Task: estimate the DD-RSH-CAM result for Zr<sub>Mg</sub> in ordered Mg<sub>0.125</sub>Zn<sub>0.875</sub>Se in F-43m (ordered alloy).
Answer: nearest-neighbour distance d<sub>NN</sub> of Zr (neighbour: Se), charge +2 2.51 Å, distance of the Zr atom from the lattice site, charge +2 0.03 Å, nearest-neighbour distance d<sub>NN</sub> of Zr (neighbour: Se), charge +1 2.58 Å and distance of the Zr atom from the lattice site, charge +1 0.02 Å

Q: What does HSE06 give for Zr on Zn's site in zinc-blende ZnSe in F-43m?
A: The nearest-neighbour distance d<sub>NN</sub> of Zr (neighbour: Se), charge +2 is 2.54 Å, the distance of the Zr atom from the lattice site, charge +2 is 0.09 Å, the nearest-neighbour distance d<sub>NN</sub> of Zr (neighbour: Se), charge +1 is 2.59 Å and the distance of the Zr atom from the lattice site, charge +1 is 0.08 Å.